At the PBEsol level, trigonal MgCdZnO3 in P3m1 shows an average electron effective mass of 0.16 m₀.

At the r²SCAN level, In3GaAlP5 in R3m shows an average electron effective mass of 0.14 m₀.

According to HSE06, BaSrAuAs in F-43m has an average electron effective mass of 0.15 m₀.

At the HISS level, monoclinic GaIn4As5 in Cm shows an average electron effective mass of 0.05 m₀.

According to r2SCAN+rVV10, orthorhombic LiInSeS in I2_12_12_1 has an average electron effective mass of 0.28 m₀.

At the r²SCAN level, monoclinic Sr2Sn4Sb3As in Cm (remark: doubtful: the gap is so narrow that the bands may be inverted) shows an average electron effective mass of 0.20 m₀.

According to OFR2, tetragonal NaIn3P2Se2 in P-4m2 has an average electron effective mass of 0.12 m₀.

According to vdW-DF-cx, rhombohedral Zn5Se4Te in R3m has an average electron effective mass of 0.08 m₀.

According to r²SCAN, orthorhombic CdZn3O4 in Amm2 has an average electron effective mass of 0.16 m₀.

According to MVS, trigonal CsAgSiF6 in P312 has an average electron effective mass of 0.70 m₀.

At the BEEF-vdW level, trigonal Zr2CN4 in P-3m1 shows an average electron effective mass of 0.77 m₀.

According to AM05, orthorhombic Ba4AsBr2Cl3 in Imm2 has an average electron effective mass of 0.48 m₀.

According to HISS, Al5As4Sb in Imm2 has an average electron effective mass of 0.31 m₀.

According to PBEsol, tetragonal BaMgBiF in P4/nmm has an average electron effective mass of 0.33 m₀.

At the MS0 level, triclinic Cs2Sb2OTe3 in P1 shows an average electron effective mass of 1.17 m₀.

At the LDA level, ScBi2SbS6 in P1 shows an average electron effective mass of 0.51 m₀.